Computed values

compound	symmetry	case	theory	electron affinity [eV]
tetragonal YCu2O4(211) slab	I41/a	terminated by Cu over O, from the bulk band edges	HSE06	4.0